DFT results

bare RuAl(110) surface, surface Al atom (bonded to 6 Ru and 2 Al, and to W of the adsorbate; 0.3 Å below the adsorbate-free surface's top heavy atom) beside intact adsorbed WCl5, coverage 1.00 per nm² by r2SCAN+rVV10 (remark: at best metastable, as a reacted form is lower) => minimum Al–Ru bond length 2.39 Å, largest bond length d(Al–Ru) 2.58 Å, aluminum–aluminum bond length 2.74 Å, Al(surface)-W(adsorbate) bond distance 2.56 Å